Calculated properties

| Crystal | Case | Functional | Remark | Outward atomic displacement of Y [Å] |
|---|---|---|---|---|
| bare bixbyite-type Y2O3(111) | top Y atom (originally bonded to 5 O) carrying 3 Cl (the surface has 3 H on its O atoms), 1.94 nm² cell | r2SCAN+rVV10 | a state may be metastable | -0.03 |